Simulation summary

BaRhCu2 (R-3m)
functional: DFT-HSE06
V/N: 21.8 Å³ per atom

In3Al2N3As2 (R3m)
functional: BLYP
V/N: 19.4 Å³ per atom

rock-salt BaO (Fm-3m)
functional: DFT (LDA)
V/N: 20.3 Å³ per atom

HfZrV2Sn2 (Cmcm)
functional: SevenNet-0 (machine-learned potential)
remark: doubtful: it relaxed to a cell whose proportions differ from the given one's by over 8%
V/N: 20.5 Å³ per atom